Computed values

Compound & Symmetry & Functional & VB1–VB2 splitting [eV] \\
\hline
CsKBe2Cl6 & C2/c & r²SCAN+rVV10 & 0.07 \\